Simulation summary

1. CaSi on Si(001), with segregated Zn: DFT-r2SCAN interface energy E<sub>int</sub> 0.53 J m-2
2. interface between PdBi<sub>2</sub> and AlGaAs<sub>2</sub>(001): DFT-r2SCAN interface energy E<sub>int</sub> 0.75 J m-2
3. interface between Zr<sub>5</sub>Si<sub>3</sub> and aluminum phosphide (001): DFT-r2SCAN interface energy E<sub>int</sub> 0.57 J m-2
4. interface between tungsten carbide and aluminum nitride (000-1): DFT-r2SCAN interface energy E<sub>int</sub> 4.23 J m-2
5. interface between silver and boron arsenide (001): DFT-r2SCAN interface energy E<sub>int</sub> 0.81 J m-2
6. interface between rhenium diboride and silicon(110): DFT-r2SCAN interface energy E<sub>int</sub> 2.08 J m-2
7. interface between YPd<sub>3</sub> and β-Ga<sub>2</sub>O<sub>3</sub>(001): DFT-r2SCAN interface energy E<sub>int</sub> -0.27 J m-2
8. PtSi on Si(110), with segregated Sc: DFT-r2SCAN interface energy E<sub>int</sub> 0.17 J m-2
9. interface between RuZn<sub>3</sub> and zinc oxide (0001): DFT-r2SCAN interface energy E<sub>int</sub> 1.19 J m-2
10. interface between Hf<sub>3</sub>Si<sub>2</sub> and Ga<sub>2</sub>AsP(110): DFT-r2SCAN interface energy E<sub>int</sub> 0.79 J m-2
11. interface between NbAu<sub>2</sub> and α-Ga<sub>2</sub>O<sub>3</sub>(11-20): DFT-r2SCAN interface energy E<sub>int</sub> -1.09 J m-2
12. interface between scandium and boron phosphide (110): DFT-r2SCAN interface energy E<sub>int</sub> -2.26 J m-2
13. interface between Pd<sub>3</sub>P and 4H-SiC(000-1): DFT-r2SCAN interface energy E<sub>int</sub> 1.11 J m-2
14. interface between CoGa<sub>3</sub> and β-Ga<sub>2</sub>O<sub>3</sub>(100): DFT-r2SCAN interface energy E<sub>int</sub> 1.43 J m-2
15. interface between ScCu and zinc oxide (0001): DFT-r2SCAN interface energy E<sub>int</sub> -5.95 J m-2
16. interface between lanthanum and boron phosphide (110): DFT-r2SCAN interface energy E<sub>int</sub> -2.22 J m-2
17. interface between TiIr<sub>3</sub> and indium phosphide (110): DFT-r2SCAN interface energy E<sub>int</sub> 0.81 J m-2
18. interface between yttrium monoselenide and beryllium telluride (110): DFT-r2SCAN interface energy E<sub>int</sub> -0.51 J m-2
19. interface between Au<sub>3</sub>Cu and silicon(100): DFT-r2SCAN interface energy E<sub>int</sub> 0.38 J m-2
20. interface between scandium phosphide and aluminum antimonide (001): DFT-r2SCAN interface energy E<sub>int</sub> 0.86 J m-2
21. La3In on O-terminated diamond(110): DFT-r2SCAN interface energy E<sub>int</sub> -3.56 J m-2
22. interface between HfZn<sub>2</sub> and α-Ga<sub>2</sub>O<sub>3</sub>(11-20): DFT-r2SCAN interface energy E<sub>int</sub> -3.91 J m-2
23. interface between lanthanum monotelluride and zinc oxide (000-1): DFT-r2SCAN interface energy E<sub>int</sub> -1.84 J m-2
24. HfNi2Ga on N-terminated diamond(001): DFT-r2SCAN interface energy E<sub>int</sub> 2.34 J m-2